DFT results

Q: What does r2SCAN+rVV10 give for a Zr atom (bonded to 4 N, and to 2 Ir of the surface) of intact adsorbed Zr(NMe2)4 on bare Ir(111) (coverage 0.98 per nm²)?
A: The Zr-N bond length (min) is 2.07 angstrom, the longest Zr–N bond length is 2.38 angstrom, the Zr–Ir(surf) bond length is 2.87 angstrom and the vertical position with respect to the top non-H surface atom prior to adsorption is 2.5 angstrom.

Task: estimate the r2SCAN+rVV10 result for a Zr atom (in C9H17N2Zr; bonded to 2 N and 5 C, and to 2 O of the surface) of the adsorbed product of the step O-H* + ZrCp(NMe2)3 → O-Zr(C5H5)(NMe2)2* + HNMe2 on hydroxylated hexagonal La2O3(0001) surface at a coverage of 10.0 OH nm⁻² (coverage 0.83 × 10¹⁴ cm⁻²) (remark: one of several forms of this termination; the surface is metastable, as it has a lower form; the product may have lower forms).
Answer: Zr-N bond length (min) 2.18 angstrom, longest Zr–N bond length 2.20 angstrom, Zr-C bond length (min) 2.58 angstrom, longest Zr–C bond length 2.67 angstrom, shortest Zr(adsorbate)–O(surface) bond length 1.93 angstrom and maximum Zr–O bond distance to the substrate 2.26 angstrom